B2GP-PLYP-D3(BJ)//ωB97X-D3(BJ) run on dissociative electron attachment to gas-phase C2F3Cl yielding Cl⁻ and C2F3, parent molecule: chlorotrifluoroethylene (remark: not checked against measurements) finished: 0 K thermochemical limit for the reaction = 0.59 eV
B2GP-PLYP-D3(BJ)//ωB97X-D3(BJ) run on gas-phase dissociative electron attachment e⁻ + EtSH → CH3CH2S⁻ + H, parent molecule: ethanethiol (remark: not checked against measurements) finished: 0 K thermochemical limit for the reaction = 1.75 eV
PBE0-D3(BJ)//ωB97X-D3(BJ) run on ion-pair process e⁻ + HfCl4(CO) → [HfCl4]⁻ + [CO]⁺ + e⁻ (gas phase) (remark: not checked against measurements) finished: 0 K thermochemical limit for the reaction = 13.13 eV
CCSD(T)//ωB97X-D3(BJ) run on the gas-phase dissociative electron attachment e⁻ + PHCl2 → PHCl⁻ + Cl (remark: not checked against measurements) finished: 0 K thermochemical limit for the reaction = 1.81 eV
CCSD(T)//ωB97X-D3(BJ) run on gas-phase dissociative ionization e⁻ + TiCl3(NHMe) → TiCl2(NHMe)⁺ + Cl + 2 e⁻ (remark: not checked against measurements; some of this molecule's thresholds have a large triples correction) finished: 0 K thermochemical limit for the reaction = 11.91 eV
PBE0-D3(BJ)//ωB97X-D3(BJ) run on gas-phase dissociative electron attachment e⁻ + Ga(tBu)2 → Ga(tBu) + tBu⁻ (remark: not checked against measurements) finished: 0 K thermochemical limit for the reaction = 1.19 eV
B2GP-PLYP-D3(BJ)//ωB97X-D3(BJ) run on gas-phase dissociative electron attachment e⁻ + Mo(NtBu)2(NH2) → Mo(NtBu)(NH2)⁻ + NtBu (remark: not checked against measurements; spin-contaminated) finished: 0 K thermochemical limit for the reaction = 4.43 eV
CCSD(T)//ωB97X-D3(BJ) run on gas-phase dissociative electron attachment e⁻ + AlMe2(SiCl3) → AlMe(SiCl3)⁻ + CH3 (remark: not checked against measurements) finished: 0 K thermochemical limit for the reaction = 1.28 eV
r²SCAN-D4//ωB97X-D3(BJ) run on F⁻ formation from gaseous SiH3F by electron-induced ion-pair dissociation, leaving SiH3⁺ (remark: not checked against measurements) finished: 0 K thermochemical limit for the reaction = 11.30 eV
ωB97M-V//ωB97X-D3(BJ) run on gas-phase dissociative electron attachment e⁻ + Zn(iBu) → Zn + iBu⁻ (remark: not checked against measurements) finished: 0 K thermochemical limit for the reaction = 0.45 eV
ωB97M-V//ωB97X-D3(BJ) run on process WH2Cl3(g) + e⁻ → WH2Cl2(g) + Cl⁺(g) + 2e⁻ (remark: not checked against measurements; a structure keeps a stray imaginary mode) finished: 0 K thermochemical limit for the reaction = 16.47 eV
CCSD(T)//ωB97X-D3(BJ) run on gas-phase ion-pair formation e⁻ + AlMe(OAc) → Al(OAc)⁺ + CH3⁻ + e⁻ (remark: not checked against measurements) finished: 0 K thermochemical limit for the reaction = 9.73 eV
PBE0-D3(BJ)//ωB97X-D3(BJ) run on the gas-phase dissociative electron attachment e⁻ + Si(SiH3) → Si⁻ + SiH3 (remark: not checked against measurements) finished: 0 K thermochemical limit for the reaction = 1.07 eV
PBE0-D3(BJ)//ωB97X-D3(BJ) run on reaction ZnH(NiPr2)(g) + e⁻ → Zn(NiPr2)⁻(g) + H(g) (remark: not checked against measurements) finished: 0 K thermochemical limit for the reaction = 2.15 eV
B2GP-PLYP-D3(BJ)//ωB97X-D3(BJ) run on SnH2(CF3)⁺ formation from gas-phase SnH3(CF3) (e⁻ + SnH3(CF3) → SnH2(CF3)⁺ + H + 2e⁻) (remark: not checked against measurements) finished: 0 K thermochemical limit for the reaction = 11.15 eV
CCSD(T)//ωB97X-D3(BJ) run on the gas-phase dissociative ionization e⁻ + InOF → InF⁺ + O + 2 e⁻ (remark: not checked against measurements) finished: 0 K thermochemical limit for the reaction = 12.11 eV
B2GP-PLYP-D3(BJ)//ωB97X-D3(BJ) run on gas-phase dissociative ionization e⁻ + IrMe(CO)2 → Ir(CO)2⁺ + CH3 + 2 e⁻ (remark: not checked against measurements; a ground state's spin is unsure) finished: 0 K thermochemical limit for the reaction = 10.91 eV
PBE0-D3(BJ)//ωB97X-D3(BJ) run on gas-phase dissociative ionization e⁻ + Ta(NtBu)Cl → TaCl + NtBu⁺ (rearranged) + 2 e⁻ (remark: not checked against measurements; includes a large, rough spin-orbit shift; a ground state's spin is unsure) finished: 0 K thermochemical limit for the reaction = 11.89 eV
PBE0-D3(BJ)//ωB97X-D3(BJ) run on the gas-phase dissociative electron attachment e⁻ + Cu(nacnac)(CO) → Cu(CO)⁻ (as loosely held pieces) + nacnac, nacnac: N,N'-dimethyl-2,4-pentanediiminato (remark: not checked against measurements; a ground state's spin is unsure) finished: 0 K thermochemical limit for the reaction = 3.66 eV
r²SCAN-D4//ωB97X-D3(BJ) run on gas-phase dissociative electron attachment e⁻ + TiEtCl2 → TiCl2 + C2H5⁻ (remark: not checked against measurements) finished: 0 K thermochemical limit for the reaction = 2.82 eV
ωB97M-V//ωB97X-D3(BJ) run on the gas-phase dissociative ionization e⁻ + C2H4 → C2H3⁺ + H + 2 e⁻, parent molecule: ethylene finished: 0 K thermochemical limit for the reaction = 13.15 eV
ωB97M-V//ωB97X-D3(BJ) run on the gas-phase ion-pair formation e⁻ + SiCl(NMe2)3 → Si(NMe2)3⁺ + Cl⁻ + e⁻ (remark: not checked against measurements) finished: 0 K thermochemical limit for the reaction = 6.41 eV
ωB97M-V//ωB97X-D3(BJ) run on the gas-phase dissociative electron attachment e⁻ + SiF3(OSiMe3) → SiF3⁻ + OSiMe3 (remark: not checked against measurements) finished: 0 K thermochemical limit for the reaction = 3.75 eV
B2GP-PLYP-D3(BJ)//ωB97X-D3(BJ) run on gas-phase dissociative ionization e⁻ + HfCl3(acac) → HfCl3 + acac⁺ (rearranged) + 2 e⁻, acac: acetylacetonato (remark: not checked against measurements) finished: 0 K thermochemical limit for the reaction = 14.11 eV
r²SCAN-D4//ωB97X-D3(BJ) run on dissociative electron attachment to gas-phase InF2 yielding F⁻ and InF (remark: not checked against measurements) finished: 0 K thermochemical limit for the reaction = -0.53 eV
ωB97M-V//ωB97X-D3(BJ) run on the gas-phase dissociative electron attachment e⁻ + In(CH2SiMe3)Cl2 → InCl2⁻ + CH2SiMe3 (remark: not checked against measurements) finished: 0 K thermochemical limit for the reaction = -0.51 eV
CCSD(T)//ωB97X-D3(BJ) run on IrOI2⁺ formation from gas-phase IrO2I2 (e⁻ + IrO2I2 → IrOI2⁺ + O + 2e⁻) (remark: not checked against measurements; some of this molecule's thresholds have a large triples correction; a ground state's spin is unsure) finished: 0 K thermochemical limit for the reaction = 12.12 eV
ωB97M-V//ωB97X-D3(BJ) run on gas-phase dissociative electron attachment e⁻ + InMe(OSiMe3) → In(OSiMe3)⁻ + CH3 (remark: not checked against measurements) finished: 0 K thermochemical limit for the reaction = 0.34 eV
ωB97M-V//ωB97X-D3(BJ) run on gas-phase dissociative electron attachment e⁻ + HfCl2(OEt) → HfCl(OEt) + Cl⁻ (remark: not checked against measurements; the spin-orbit correction may lower a closed shell slightly too much) finished: 0 K thermochemical limit for the reaction = 1.44 eV
PBE0-D3(BJ)//ωB97X-D3(BJ) run on the gas-phase dissociative electron attachment e⁻ + RuMe(CO)2 → Ru(CO)2⁻ + CH3 (remark: not checked against measurements) finished: 0 K thermochemical limit for the reaction = 0.86 eV
ωB97M-V//ωB97X-D3(BJ) run on gas-phase ion-pair formation e⁻ + TiCl(NMe2)2 → Ti(NMe2)2⁺ + Cl⁻ + e⁻ (remark: not checked against measurements) finished: 0 K thermochemical limit for the reaction = 7.26 eV
B2GP-PLYP-D3(BJ)//ωB97X-D3(BJ) run on the gas-phase dissociative electron attachment e⁻ + SiCl2(NH2)2 → SiCl2(NH2)⁻ + NH2 (remark: not checked against measurements) finished: 0 K thermochemical limit for the reaction = 2.53 eV